Q: What does TASK on r2SCAN geometries give for heavily doped InSb (F-43m) with 6.25% substitution of In by Sn ([Sn] = 9.0×10²⁰ cm⁻³) (neutral dopant repeated periodically, cell clamped at the dopant-free r2SCAN+rVV10 lattice, SO coupling ignored) (remark: the same calculation in HSE06 missed its lab check; the sampled k-points may miss some valleys)?
A: The E_F − E_V is 1.294 eV and the increase in the optical absorption threshold energy is 0.988 eV.

Q: What does LAK on r2SCAN geometries give for I-doped ZnTe (F-43m, 6.25% of Te sites substituted, 1.1×10²¹ cm⁻³) (neutral dopant repeated periodically, cell clamped at the dopant-free r2SCAN+rVV10 lattice, SO coupling ignored) (remark: the same calculation in HSE06 missed its lab check; the sampled k-points may miss some valleys)?
A: The E_F − E_V is 2.722 eV, the increase in the optical absorption threshold energy is 0.652 eV, the optical effective mass of the conduction electrons is 0.300 mₑ and the ω_p (unscreened) is 2.26 eV.